r2SCAN meta-GGA gives S at the Σ13 (431)[-111] symmetric tilt grain boundary in bcc Mo (interstitial, 3.95 solute atoms per nm²) a shortest sulfur-molybdenum distance of 2.38 Å, a nearest-neighbor S-S distance (shortest) of 2.73 Å, a Q_Bader of solute S of -1.09 e and an additional expansion perpendicular to the boundary plane vs. the clean boundary of 0.37 Å.